Q: What does r²SCAN give for a Ga monovacancy in GaAs (charge -3)?
A: The mean QTAIM charge q(As) of 4 atoms 2.2 Å from the centre of the defect is -0.51 e and the mean QTAIM charge q(Ga) of 12 atoms 3.9 Å from the centre of the defect is 0.63 e.